BEEF-vdW on rev-vdW-DF2 geometries gives an ordered monolayer of the sulfonic acid C12H26O3S (R-SO3H → RSO3* + ½ H2, R = dodecyl) on clean Al(111) (remark: not checked against measurements; a thicker slab binds a little more weakly; a small difference, which magnifies errors) a ΔE_rxn per additional molecule for a coverage change from 3.63 to 4.15 nm⁻² (exothermic if negative) of -1.6 eV and a ΔE_rxn per additional molecule for a coverage change from 4.15 to 4.84 nm⁻² (exothermic if negative) of -0.7 eV. optB88-vdW on rev-vdW-DF2 geometries gives an ordered monolayer of the phosphonic acid C7H9O3P (R-PO(OH)2 → RPO3H* + H*, R = benzyl, H* on a surface anion) on clean anatase TiO2(101) surface (remark: not checked against measurements; a small difference, which magnifies errors; at one density or more, protons moved, so the layer isn't quite the equation's product) a ΔE_rxn per additional molecule for a coverage change from 2.58 to 3.45 nm⁻² (exothermic if negative) of -2.4 eV and a ΔE_rxn per additional molecule for a coverage change from 3.45 to 5.17 nm⁻² (exothermic if negative) of -1.3 eV.